Computed values

Task: estimate the PET-OMat-S (machine-learned potential) result for AgInSn (Ima2).
Answer: Hill-averaged shear modulus GH 18.06 GPa, Young's modulus (Voigt–Reuss–Hill average) 48.34 GPa, frequency of the highest optical mode at Γ in the computed cell 147.5 1/cm, mixing energy relative to AgIn2 and AgSn2 in the I4/mcm structure -13.73 meV per atom, Poisson's ratio (Voigt–Reuss–Hill average) 0.339 and polycrystalline longitudinal sound velocity 3.051 km s⁻¹

Q: What does WC give for Cd2 Pb2 S3 Te1 (#8) (uniaxial strain ∥ [010]: +1.6%)?
A: The calculated energy gap is 0.61 eV.

Q: What does r²SCAN give for Pt3 S1 (#63)?
A: The lowest optical phonon frequency at Γ (imaginary shown as negative) is 14.66 1/cm.

Task: estimate the r2SCAN-L result for Zr4TiHfN6 (P3m1) (remark: doubtful: it includes the strain energy of another functional's geometry).
Answer: formation energy -1.86 eV per atom

Q: What does PET-MAD-S 1.6 (machine-learned potential) give for Mg1 Se6 Sr5 (#12)?
A: The V/N is 29.1 Å³ per atom.

Task: estimate the HSE06 result for Ag2 Au1 In1 (#139).
Answer: formation energy -0.13 eV per atom

Task: estimate the r2SCAN+D3(BJ)-ATM result for Li2 Na1 Se9 (#44).
Answer: calculated energy gap 0.00 eV

Q: What does r²SCAN give for L12 Au3Cu (under +1.2% shear between [110] and [001]) (remark: without LO-TO splitting)?
A: The highest Γ-point phonon frequency is 158 1/cm.